formula	space group	theory	calculated band gap [eV]	measured
GeMoO4	No. 12	r²SCAN	0.00	-
Rh2SiP2Te	No. 4	HSEsol	1.11	-
CuZn2AlTe4	No. 82	DD-r2SCANH with spin-orbit coupling	2.00	-
Ba2SnSbO6	I4/mmm	r2SCAN+rVV10	0.35	-
SnNbO4	No. 8	HSE	1.89	-
Cs2PbCdBr3Cl3	No. 146	HSE	3.19	-
Cs2SiTe3	C2/m	r2SCAN+rVV10	1.34	-
ramsdellite TiO2	Pnma	B3LYP	4.38	TiO2 (phase not stated): band gap = 3.12 eV (300 K)